Calculations on hexagonal Co<sub>3</sub>Rh (P-6m2) with DFT-PBE yield a heat of formation of 0.05 eV/atom.
Calculations on HfCd (P4/nmm) with LAK yield a heat of formation of -0.04 eV/atom.
Calculations on orthorhombic Co<sub>3</sub>Pd (Pmmm) with PET-OMat-S (machine-learned potential) yield a heat of formation of 0.05 eV/atom.
Calculations on monoclinic C<sub>2</sub>GeSi<sub>3</sub> (Cm) with r²SCAN+rVV10 (remark: doubtful: it includes the strain energy of another functional's geometry) yield a heat of formation of 0.16 eV/atom.